First-principles data

CsK$_{2}$Al$_{3}$F$_{12}$ [R$\bar{3}$m] was studied in DFT (r2SCAN), where its F 2p orbital occupancy per atom equals 5.7 and its normalized first moment of the occupied F 2p projected density of states about the VBM equals -1.92 eV.
Within DFT (r2SCAN), YScB$_{4}$ [P6/mmm] is found to have an Y 4d orbital occupancy per atom of 2.0, a DOS-weighted average of E − E$_{F}$ over occupied Y 4d states of -2.84 eV, a Sc 3d orbital occupancy per atom of 1.8, a DOS-weighted average of E − E$_{F}$ over occupied Sc 3d states of -2.57 eV, a B 2p orbital occupancy per atom of 2.5 and a DOS-weighted average of E − E$_{F}$ over occupied B 2p states of -3.27 eV.
Within DFT (r2SCAN), LiZnP3O9 [P212121] is found to have a Zn 3d orbital occupancy per atom of 10, a normalized first moment of the occupied Zn 3d projected density of states about the VBM of -3.19 eV, a P 3p orbital occupancy per atom of 1.1, a normalized first moment of the occupied P 3p projected density of states about the VBM of -5.72 eV, an O 2p orbital occupancy per atom of 5.1 and a normalized first moment of the occupied O 2p projected density of states about the VBM of -2.95 eV.
Sc$_{6}$IrGa$_{2}$ [Immm] was studied in DFT (r2SCAN), where its Sc 3d orbital occupancy per atom equals 1.8, its DOS-weighted average of E − E$_{F}$ over occupied Sc 3d states equals -1.32 eV, its Ir 5d orbital occupancy per atom equals 8.1, its DOS-weighted average of E − E$_{F}$ over occupied Ir 5d states equals -2.76 eV, its Ga 4s orbital occupancy per atom equals 1.2 and its DOS-weighted average of E − E$_{F}$ over occupied Ga 4s states equals -6.42 eV.
Within r2SCAN+rVV10, LiCdSBr [P3m1] is found to have a Cd 4d orbital occupancy per atom of 10, a normalized first moment of the occupied Cd 4d projected density of states about the VBM of -7.40 eV, a S 3p orbital occupancy per atom of 5.3, a normalized first moment of the occupied S 3p projected density of states about the VBM of -1.57 eV, a Br 4p orbital occupancy per atom of 5.7 and a normalized first moment of the occupied Br 4p projected density of states about the VBM of -2.52 eV.
chalcopyrite LiGaTe$_{2}$ was studied in r2SCAN+rVV10, where its Ga 4s orbital occupancy per atom equals 1.1, its normalized first moment of the occupied Ga 4s projected density of states about the VBM equals -6.76 eV, its Ga 4p orbital occupancy per atom equals 1.9, its Te 5s orbital occupancy per atom equals 1.7, its normalized first moment of the occupied Te 5s projected density of states about the VBM equals -10.61 eV and its Te 5p orbital occupancy per atom equals 4.5.
C$_{10}$H$_{10}$F$_{2}$S$_{2}$ [P$\bar{1}$] was studied in r2SCAN+rVV10, where its C 2p orbital occupancy per atom equals 2.8, its normalized first moment of the occupied C 2p projected density of states about the VBM equals -5.63 eV, its H 1s orbital occupancy per atom equals 0.7, its normalized first moment of the occupied H 1s projected density of states about the VBM equals -6.03 eV, its S 3p orbital occupancy per atom equals 4.0 and its normalized first moment of the occupied S 3p projected density of states about the VBM equals -2.42 eV.
Ag2AuNpCl8 [P-1] was studied in r2SCAN+U, where its Ag 4d orbital occupancy per atom equals 9.9, its normalized first moment of the occupied Ag 4d projected density of states about the VBM equals -2.06 eV, its Au 5d orbital occupancy per atom equals 9.3, its normalized first moment of the occupied Au 5d projected density of states about the VBM equals -3.41 eV, its Np 6d orbital occupancy per atom equals 2.1 and its Np 5f orbital occupancy per atom equals 3.8.